Calculated properties

| crystal | symmetry | theory | formation energy [eV per atom] |
|---|---|---|---|
| Ba2ZrSnO6 | P4/mmm | HSEsol | -2.95 |